With ωB97M-V/SMD//B3LYP-D4, we obtain for the transition state in the aqueous oxidation of the Si-H bond of SiH(GeH3)2-H (a cluster model of SiGe) by H2SO5 (3 further explicit waters, etchant at 1 mol/L, its parts already together, one-step oxidation; at this point: Si-O forms, H-O forms, Si-H breaks, O-O breaks and H transfer) (remark: probably too high, as this functional overestimates saddles with a long O-O bond) a Wiberg bond order (WBO) of the silicon–hydrogen bond to the leaving group of 0.65, an IAO charge on the central Si atom of 0.32 e, a charge of the departing H atom in the intrinsic atomic orbital basis of -0.01 e and a Wiberg bond index (WBI) for the incipient Si–O bond of 0.11.
Calculations on the second transition state in the aqueous cleavage of the Si-H bond of SiH(CH3)2-H (a cluster model of hydrogen-rich SiC or SiCO) by F⁻ (3 further explicit waters, etchant at 1 mol/L, associative path; at this point: Si-H breaks) with ωB97M-V/SMD//B3LYP-D4 yield a Wiberg bond order (WBO) of the silicon–hydrogen bond to the leaving group of 0.13, an IAO charge on the central Si atom of 1.41 e and a charge of the departing H atom in the intrinsic atomic orbital basis of -0.46 e.
With ωB97M-V/SMD//B3LYP-D4, we obtain for the second transition state in the aqueous oxidation of the Si-H bond of SiF3-H by H2O2 with F⁻ (3 further explicit waters, etchant at 1 mol/L, its parts already together, multistep oxidation; at this point: Si-O forms and H transfer) a Wiberg bond order (WBO) of the silicon–hydrogen bond to the leaving group of 0.82, an IAO charge on the central Si atom of 1.77 e, a charge of the departing H atom in the intrinsic atomic orbital basis of -0.24 e and a Wiberg bond index (WBI) for the incipient Si–O bond of 0.08.
With ωB97M-V/SMD//B3LYP-D4, we obtain for the second transition state in the aqueous cleavage of the Si-H bond of SiH(OH)2-H by HF2⁻ (3 further explicit waters, etchant at 1 mol/L, associative path; at this point: Si-H breaks and H transfer) a Wiberg bond order (WBO) of the silicon–hydrogen bond to the leaving group of 0.35, an IAO charge on the central Si atom of 1.59 e and a charge of the departing H atom in the intrinsic atomic orbital basis of -0.31 e.
Calculations on the second transition state in the aqueous oxidation of the Si-H bond of Si(SiH3)2F-H (a cluster model of silicon) by peracetic acid with HF (3 further explicit waters, etchant at 1 mol/L, its parts already together, multistep oxidation; at this point: H-O forms, Si-H breaks, O-O breaks and 2 H transfers) with ωB97M-V/SMD//B3LYP-D4 yield a Wiberg bond order (WBO) of the silicon–hydrogen bond to the leaving group of 0.59, an IAO charge on the central Si atom of 0.84 e and a charge of the departing H atom in the intrinsic atomic orbital basis of -0.17 e.
With ωB97M-V/SMD//B3LYP-D4, we obtain for the first transition state in the aqueous cleavage of the Si-H bond of SiH(OH)2-H by water (3 further explicit waters, in pure water, associative path; at this point: Si-O forms and H transfer) a Wiberg bond order (WBO) of the silicon–hydrogen bond to the leaving group of 0.76, an IAO charge on the central Si atom of 1.38 e, a charge of the departing H atom in the intrinsic atomic orbital basis of -0.30 e and a Wiberg bond index (WBI) for the incipient Si–O bond of 0.50.
Calculations on the transition state in the aqueous cleavage of the Si-H bond of Si(CH3)3-H (a cluster model of hydrogen-rich SiC or SiCO) by HF (3 further explicit waters, etchant at 1 mol/L, direct path with no adduct; at this point: Si-F forms, Si-H breaks and 4 H transfers) with ωB97M-V/SMD//B3LYP-D4 yield a Wiberg bond order (WBO) of the silicon–hydrogen bond to the leaving group of 0.59, an IAO charge on the central Si atom of 1.33 e, a charge of the departing H atom in the intrinsic atomic orbital basis of -0.35 e and a Wiberg bond index (WBI) for the incipient Si–F bond of 0.31.